DFT results

Q: What does optB88-vdW//rev-vdW-DF2 give for the reaction (CH3)2NNH2* → N(CH3)2* + NH2* on Ru(0001) precovered with 1.9 (Cp) per nm² (1.59 nm² cell) (remark: the same calculation in rev-vdW-DF2 missed its lab check on clean surfaces' barriers)?
A: The reaction barrier measured from the adsorbed reactant is 0.32 eV.

Task: estimate the rev-vdW-DF2 result for the reaction Ru(chd)(CO)3* → Ru(cyclo[CH2CHCHCHCHCH])(CO)3* + H* on Ru/Si-terminated CsCl-type RuSi(110) (chd: 1,3-cyclohexadiene) (remark: this method missed its lab check; the barrier may be too low, as DFT didn't follow the whole path; the barrier may be far too high, as the path may not begin at the reactant's lowest pose).
Answer: reaction barrier measured from the adsorbed reactant 2.10 eV

Q: What does RPBE//rev-vdW-DF2 give for the reaction Si₃H₈* → SiH₃SiH₂* + SiH₃* on Si-terminated NiSi₂(111) whose surface already holds 7.8 CO per nm² (lateral cell area: 1.15 nm²) (remark: the surface itself rearranges; the layer rearranges into a lower form than its reference; an adsorbed state may be short-lived; the layer has a lower arrangement that the search missed; counts from the reactant's rearranged layer; the top may be too high, as its layer is in a higher form than the reactant's; the layer is metastable; only an estimate, as no saddle converged; the reactant is unbound in this method, so this means little)?
A: The reaction barrier measured from the adsorbed reactant is 2.54 eV.

Q: What does RPBE//rev-vdW-DF2 give for the reaction Mo(CH2CHCH2)Cp(CO)2* → MoCp(CO)2* + CH2CHCH2* on Mo(110) precovered with 9.1 CO per nm² (lateral cell area: 1.75 nm²) (remark: the barrier may be far too high, as the path may not begin at the reactant's lowest pose; the reactant is unbound in this method, so this means little)?
A: The reaction barrier measured from the adsorbed reactant is 1.04 eV.

Task: estimate the r2SCAN+rVV10//rev-vdW-DF2 result for the reaction SiH3Cl* → SiH3* + Cl* on Si-terminated tetragonal WSi2(112) precovered with 6.4 Br per nm² (1.24 nm² cell) (remark: the same calculation in rev-vdW-DF2 missed its lab check on clean surfaces' barriers; the surface itself rearranges; the layer has a lower arrangement that the search missed; the layer rearranges into a higher form than its reference, and a lower one may exist).
Answer: reaction barrier measured from the adsorbed reactant 1.82 eV

Q: What does rev-vdW-DF2 give for the reaction RhF6* → RhF5* + F* on Si-terminated MnP-type RhSi(011) (axes b < a < c) precovered with 10.1 F per nm² (lateral cell area: 1.58 nm²) (remark: this method missed its lab check on clean surfaces' barriers; the surface itself rearranges; it may split as it lands; the layer has a lower arrangement that the search missed; the saddle has no imaginary mode on a rigid slab; a structure isn't fully relaxed; the layer rearranges into a higher form than its reference, and a lower one may exist; may include a further rebuilding of the surface)?
A: The reaction barrier measured from the adsorbed reactant is 0.35 eV.

Task: estimate the rev-vdW-DF2 result for the reaction chd* → cyclo[CH2CHCHCHCHCH]* + H* on Ir(111) precovered with 1.9 (EtCp) per nm² (1.61 nm² cell, chd: 1,3-cyclohexadiene) (remark: this method missed its lab check on clean surfaces' barriers).
Answer: reaction barrier measured from the adsorbed reactant 0.50 eV

Q: What does RPBE//rev-vdW-DF2 give for the Rh(C₂H₄)₂* → Rh(C₂H₄)* + C₂H₄* step on a mixed Al/Rh-terminated RhAl(110) slab carrying 5.9 co-adsorbed AlCl per nm² (lateral cell area: 1.01 nm²) (remark: the barrier may be too high, as the path starts above the reactants' lowest state; the layer rearranges into a higher form than its reference, and a lower one may exist; the barrier may be too low, as DFT didn't follow the whole path)?
A: The reaction barrier measured from the adsorbed reactant is 2.38 eV and the ΔΔE_TS (covered − clean, each vs. gas phase) is 1.64 eV.

Task: estimate the r2SCAN+rVV10//rev-vdW-DF2 result for the reaction HfH(cyclo[CCHCHCHCH])Cp(NH)* → HfH(cyclo[CCHCHCHCH])(NH)* + (Cp)* on Hf/N-terminated HfN(100) (remark: the same calculation in rev-vdW-DF2 missed its lab check; the saddle has no imaginary mode on a rigid slab; the barrier may be too low, as DFT didn't follow the whole path).
Answer: reaction barrier measured from the adsorbed reactant 0.89 eV

Task: estimate the rev-vdW-DF2 result for dissociation of adsorbed Al(CH₃)₂Cl into Al(CH₃)₂* and Cl* on Al-terminated NiAl(100) (remark: this method missed its lab check; it probably has a faster way to split).
Answer: reaction barrier measured from the adsorbed reactant 0.16 eV and transition-state energy relative to the gas-phase reactant -1.81 eV

Task: estimate the r2SCAN+rVV10//rev-vdW-DF2 result for the elementary step RuF₅* → RuF₄* + F* on the Al-terminated (100) surface of RuAl at a preadsorbed Al coverage of 14.9 nm⁻² (lateral cell area: 1.07 nm²) (remark: the same calculation in rev-vdW-DF2 missed its lab check on clean surfaces' barriers; the surface itself rearranges; it may split as it lands; the layer is metastable; further bonds break past the saddle).
Answer: reaction barrier measured from the adsorbed reactant 0.01 eV

Task: estimate the r2SCAN+rVV10//rev-vdW-DF2 result for the loss of one H atom from adsorbed CH₂CHC to the Pt(111) surface, leaving CHCHC* and H* (remark: the same calculation in rev-vdW-DF2 missed its lab check).
Answer: reaction barrier measured from the adsorbed reactant 1.00 eV